Simulation summary

Calculations on trigonal Mo$_2$EuFrO$_8$ (P$\bar{3}$m1) with r2SCAN+U yield an avg. Bader vol. (Fr) of 41.4 Å3, an avg. Bader vol. (Eu) of 15.7 Å3, an avg. Bader vol. (Mo) of 11.6 Å3 and an avg. Bader vol. (O) of 20.1 Å3.
Calculations on Mg4Ag3In2 (C2/m) with r2SCAN yield an avg. Bader vol. (Mg) of 7.0 Å3, an avg. Bader vol. (Ag) of 28.4 Å3 and an avg. Bader vol. (In) of 32.2 Å3.
Calculations on hexagonal SnAuCe (P6$_3$/mmc) with r2SCAN yield an avg. Bader vol. (Ce) of 22.5 Å3, an avg. Bader vol. (Au) of 27.9 Å3 and an avg. Bader vol. (Sn) of 27.6 Å3.
Calculations on BaP3 (C2/m) with r2SCAN+rVV10 yield an avg. Bader vol. (Ba) of 26.7 Å3 and an avg. Bader vol. (P) of 23.9 Å3.
Calculations on orthorhombic Ga$_7$Zn$_5$Ca (Imm2) with r2SCAN yield an avg. Bader vol. (Ca) of 14.3 Å3, an avg. Bader vol. (Zn) of 15.4 Å3 and an avg. Bader vol. (Ga) of 18.7 Å3.
Calculations on orthorhombic Ga$_2$ZnIr$_2$NiZr$_3$ (Amm2) with r2SCAN yield an avg. Bader vol. (Zr) of 13.3 Å3, an avg. Bader vol. (Ni) of 15.5 Å3, an avg. Bader vol. (Ir) of 23.7 Å3, an avg. Bader vol. (Zn) of 14.9 Å3 and an avg. Bader vol. (Ga) of 15.7 Å3.
With r2SCAN, we obtain for Nb2Ru3In (P4/mmm) an avg. Bader vol. (Nb) of 12.9 Å3, an avg. Bader vol. (Ru) of 18.2 Å3 and an avg. Bader vol. (In) of 15.8 Å3.
Calculations on orthorhombic Fe$_2$ThSiC (Cmcm) with r2SCAN yield an avg. Bader vol. (Th) of 19.5 Å3, an avg. Bader vol. (Fe) of 12.4 Å3, an avg. Bader vol. (Si) of 17.3 Å3 and an avg. Bader vol. (C) of 12.9 Å3.